We ran hybrid DFT (HSE06) on Zn on the Si site (Zn$_\text{Si}$) in 3C-SiC (space group F-43m, cubic) (3C polytype, charge +1, spin 3/2, about Td symmetry, nucleus: C with 3 Si at 1.87 Å and 1 Zn at 2.07 Å, with the most spin, mean of 4 alike) and found that its A(¹³C) principal value (smallest in magnitude) is -0.76 MHz, its A(¹³C) principal value (second largest in magnitude) is -0.76 MHz, its ¹³C hyperfine tensor eigenvalue with the largest absolute value is 37.2 MHz and its core-polarization contribution to the ¹³C isotropic hyperfine coupling constant is -16.7 MHz.
When Cl_O in amorphous In-Ga-Zn-O (In:Ga:Zn = 1:3:6) (at an O site originally bonded to Zn at 1.93 Å, Zn at 1.98 Å, Zn at 2.00 Å, Zn at 2.11 Å) is calculated with HISS (remark: a learned potential made the glass; not checked against measurements; one site in one model), the Fermi level, counted upwards from the conduction band minimum, at which the ion takes two electrons and parts into a neutral O vacancy and a distant ion (charge +1) is 0.29 eV.
We ran PBEsol ΔSCF on r²SCAN+rVV10 geometries on a surface O atom (bonded to 2 Ga, and to Al of the adsorbate; level with the adsorbate-free surface's top heavy atom) beside reacted AlMe3 (split into C2H6Al (on Ga and O) and CH3 (on Ga)) on adsorbate-free β-Ga$_2$O$_3$(010) (coverage 0.73 per nm²) (remark: its lab check passed, but had no case like this; the surface is metastable, as it has a lower form; other products may be lower) and found that its O 1s BE (vs. E$_{vac}$ of the adsorbate-free surface, one-point calibration to experiment) is 536.88 eV and its O 1s binding energy shift relative to the substrate peak is 0.45 eV.
We ran harmonic transition-state theory on r²SCAN+rVV10//rev-vdW-DF2 on the reaction Ru(Cp)* → Ru(cyclo[CCHCHCHCH])* + H* on Al/Ru-terminated RuAl(110) (remark: the same calculation in rev-vdW-DF2 missed its lab check on barriers; an adsorbate's ring lies on the surface, and has nearly left its metal; the slab's lower magnetic state isn't used) and found that its common logarithm of the rate constant of the back reaction in s⁻¹ per site, at 300 °C and unit coverages is 3.5.
When an H atom (neighbours Ga at 1.60 Å (which has 3 O), In at 2.10 Å (4 O); nearest O at 2.60 and 2.60 Å) at an O vacancy holding one H (charge -1; as H on metal; the missing O was bonded to 2 In and 1 Ga; nearest metals In at 2.0 Å, In at 2.1 Å, Ga at 2.1 Å, Zn at 2.7 Å and Zn at 3.2 Å) in amorphous phase of In-Ga-Zn-O with 2:1:1 cation stoichiometry is calculated with HSE06 on r²SCAN geometries (remark: such values missed their lab check, which had only other elements; a learned potential made the glass; it may ionize in a larger cell; metals trap two of the electrons, and in HSE06 such forms are almost never as stable as charge +1), the ²H quadrupole coupling constant C_Q is 0.082 MHz and the asymmetry parameter of the nuclear quadrupole interaction is 0.11.
When O diffusion in bulk bcc Ta is calculated with DFT (PBEsol) (remark: the same calculation in r2SCAN missed its lab check), the Arrhenius activation energy for diffusion, including any point-defect formation term is 1.04 eV.
When an O atom (bonded to 2 Ga and 1 Zn; 2.78 Å from the defect) at an O vacancy holding one H (charge -1; as H on metal; the missing O was bonded to 2 Ga and 1 Zn; nearest metals Ga at 1.8 Å, Ga at 1.8 Å, Zn at 2.4 Å, Zn at 3.0 Å and Zn at 3.3 Å) in amorphous Ga-Zn oxide (Ga:Zn = 1:1) is calculated with LAK on r²SCAN geometries (remark: such values missed their lab check; a learned potential made the glass; metals trap two of the electrons), the oxygen-17 quadrupolar coupling C_Q is 5.07 MHz.
We ran DFT (r2SCAN) on the 10 O atoms (those within 4 Å of the defect) at an O vacancy (charge +2; the missing O was bonded to 3 In and 1 Zn; nearest metals In at 2.3 Å, In at 2.3 Å, In at 2.6 Å, Zn at 2.7 Å and In at 3.3 Å) in indium zinc oxide (amorphous, 2 In per 1 Zn) (remark: not checked against measurements; a learned potential made the glass; includes a lasting rearrangement of the glass; without the cell's charged background, about 0.2 eV higher per unit of positive charge) and found that its mean O 1s binding energy shift in the initial-state approximation, relative to the same atoms without the defect is 0.19 eV.
We ran RPBE//rev-vdW-DF2 on CH3C(O)CHC(O)CH3(a) + O(a) → CH$_3$C(O)CHC(CH$_2$)O(a) + OH(a) on the Ir(100) slab (acac: acetylacetonate) and found that its E$_a$ relative to separately adsorbed reactants is 0.92 eV.
When the band of the Y-O stretch of OH bonded to Y (one mode per cell) at the reacting site before the step Y-O-H* + HfCl4 → Y-O-HfCl3* + HCl (earlier: YCp3 binds at O-H and loses Cp as CpH, then H2O replaces the grafted group's Cp with OH, releasing CpH (twice)) on low-cristobalite SiO$_2$(101) (single-silanol coverage: 4.9 nm⁻²) (1.6 nm² cell) is calculated with r²SCAN+rVV10 (remark: such values missed their lab check in r2SCAN+rVV10; one OH had gained or lost an atom beforehand, which the equation doesn't show; noisy force constants; less sure, as it couples to atoms that were held), the harmonic frequency ω is 605 cm^-1 and the harmonic wavenumber after deuteration (H → D) is 584 cm^-1.
When the gas-phase transition state leading from Si(OCH$_3$)$_3$(CH$_2$CH$_2$CH$_3$) and cyclic NHSiH$_2$NHSiH$_2$ to Si(OCH$_3$)$_2$(CH$_2$CH$_2$CH$_3$)(NHSiH$_2$NHSiH$_2$OCH$_3$) (singlet path, step 1 of 2; second reactant: a molecular model of a silazane ring of two Si; surface modeled: silicon nitride) is calculated with ωB97X-D3(BJ), the r_Si–O (bond cleaved in the reaction) is 1.71 Å, the Mayer bond order (MBO) of the Si–O bond cleaved during the reaction is 0.88, the r_Si–N (bond cleaved in the reaction) is 1.81 Å, the Mayer bond order (MBO) of the Si–N bond cleaved during the reaction is 0.89, the Si-N bond distance (bond that forms during the reaction) is 2.27 Å and the Si-N Mayer bond order (bond formed by the reaction) is 0.41.
When the reaction 2 Ti(N(CH3)2)2Cl2(g) + 4 SiH2I2(g) → TiSi2(s) + TiCl4(g) + 2 SiI4(g) + 4 CH3NCH2(g) + 6 H2(g) is calculated with rev-vdW-DF2 (remark: this method missed its lab check, putting depositions too far uphill), the E$_{elec}$(products) − E$_{elec}$(reactants) is 5.48 eV, the Gibbs reaction energy at 200 °C, all gases at 1 bar each is 0.81 eV, the Gibbs reaction energy at 300 °C, all gases at 1 bar each is 0.01 eV and the Gibbs reaction energy at 400 °C, all gases at 1 bar each is -0.80 eV.